Computed values

1. orthorhombic ScNbO₄ (Pnc2, orthorhombic), Nb on the Sc site: r2SCAN with HSE06 band edges ZPL energy for hole capture by the +1 charge state 3.88 eV, Franck–Condon shift for hole capture at charge +1 0.60 eV, mean phonon energy of the q → q + 1 hole-capture transition with q = +1 86 meV, S (Huang–Rhys, lower bound) for h⁺ capture at q = +1 7.0, classical energy barrier for hole capture by multiphonon emission at charge +1 4.48 eV, Eem (radiative h⁺ capture, initial charge +1) 3.28 eV
2. GaAs, native As interstitial: HSE ZPL of the conduction-band-to-defect transition (initial charge state +1) 0.87 eV, lattice relaxation energy for electron capture by the +1 charge state 1.37 eV, ⟨ħω⟩ (e⁻ capture, initial q = +1) 11 meV, lower-bound estimate of the Huang–Rhys parameter S for electron trapping in charge state +1 125.2, classical electron capture barrier ΔEb (initial charge +1) 0.05 eV
3. tetragonal Sr₂MgWO₆, W on the Mg site: r2SCAN with HSE06 band edges ZPL energy for hole capture by the +1 charge state 3.68 eV, Franck–Condon shift for hole capture at charge +1 0.73 eV, mean phonon energy of the q → q + 1 hole-capture transition with q = +1 74 meV, S (Huang–Rhys, lower bound) for h⁺ capture at q = +1 9.9, classical energy barrier for hole capture by multiphonon emission at charge +1 2.99 eV, Eem (radiative h⁺ capture, initial charge +1) 2.95 eV
4. Ca2Al2Hf2O9 (Pbcn), Nb on Hf's site: r2SCAN with HSE06 band edges ZPL energy for hole capture by the 0 charge state 4.43 eV, Franck–Condon shift for hole capture at charge 0 1.21 eV, mean phonon energy of the q → q + 1 hole-capture transition with q = 0 76 meV, Eem (radiative h⁺ capture, initial charge 0) 3.22 eV, full width at half maximum of the emission band at room temperature for hole capture at charge 0 0.75 eV